{"compound": "Zn2SeTe", "space_group": "P3m1", "method": "LDA", "C13 [GPa]": 35.96, "C33 [GPa]": 124.1, "C44 [GPa]": 22.81, "νH": 0.306, "longitudinal wave speed cL in a polycrystal [km s⁻¹]": 4.143, "transverse wave speed cT in a polycrystalline solid [km s⁻¹]": 2.190}
{"compound": "CdHgI4", "space_group": "P-4m2", "method": "LDA", "C13 [GPa]": 13.36, "C33 [GPa]": 18.51, "C44 [GPa]": 8.55}
{"compound": "GePt2SiTi2", "space_group": "P-4m2", "method": "r2SCAN", "C13 [GPa]": 140.9, "C33 [GPa]": 238.0, "C44 [GPa]": 94.24, "νH": 0.317, "longitudinal wave speed cL in a polycrystal [km s⁻¹]": 5.343, "transverse wave speed cT in a polycrystalline solid [km s⁻¹]": 2.767}
{"compound": "Al2PAs", "space_group": "R3m", "method": "PBEsol", "C13 [GPa]": 42.19, "C33 [GPa]": 153.4, "C44 [GPa]": 37.39}